Computed values

DD-PBE0 on HSE06 geometries run on wurtzite AlN in P6_3mc, hexagonal, nickel-for-aluminum substitution (NiAl), charge -1, spin 1, about Cs symmetry, nucleus: Ni with 4 N at 2.01 to 2.03 Å, part of the defect and with the most spin (remark: transition-metal guests' couplings missed their lab check; the orbital term is left out, and may be large) finished: ⁶¹Ni anisotropic hyperfine coupling (A∥ − A_iso)/2 = 12.0 MHz